Simulation summary

Ga4SnAs2Se (#121); LDA; calculated smallest direct gap 0.154 eV
MgZn3S2Se2 (#160); HSE06; calculated smallest direct gap 2.651 eV